DFT results

Calculations on La$_4$Rh$_6$O$_{19}$ (I23) with r2SCAN yield a crystal density of 6.80 g cm⁻³, an energy above the lowest-energy combination of other phases of 10 meV per atom, a cohesive energy of 5.44 eV/atom and a total density of states (TDOS) at E$_F$ of 0.28 per eV per atom.
With r2SCAN+rVV10, we obtain for ordered Ga$_{0.5}$Al$_{1.5}$Te$_3$ (P1) a crystal density of 4.79 g cm⁻³, an energy above the lowest-energy combination of other phases of 10 meV per atom and a cohesive energy of 3.41 eV/atom.
Calculations on Rb$_{12}$Th$_6$Se$_{19}$ (P$\bar{1}$) with r2SCAN+rVV10 yield a crystal density of 5.18 g cm⁻³, an energy above the lowest-energy combination of other phases of 34 meV per atom and a cohesive energy of 4.43 eV/atom.
Calculations on AlSiS3 (P-31m) with r2SCAN+rVV10 yield a crystal density of 2.56 g cm⁻³, an energy above the lowest-energy combination of other phases of 47 meV per atom and a cohesive energy of 4.48 eV/atom.